crystal; symmetry; case; functional; result
tetragonal LaYBi; P4/nmm; (100) slab, 9.2 Å film; PBEsol; density of states within about 0.2 eV of the Fermi level 1.480 states/eV per atom
Mg5TiIr6; -; (001) film, about 13 Å thick ({110} on the underlying cubic axes), with In for the outermost Mg; HSE12s; density of states within about 0.2 eV of the Fermi level 0.338 states/eV per atom
HfVS2Se2; Cm; -; PBEsol+SOC; "density of states within about 0.2 eV of the Fermi level 0.507 states/eV per atom; largest spin moment on one atom 1.143 μB; largest orbital moment on one atom, in size 0.020 μB"
InAl2NAs2; Cm; -; PBEsol; density of states within about 0.2 eV of the Fermi level 0.091 states/eV per atom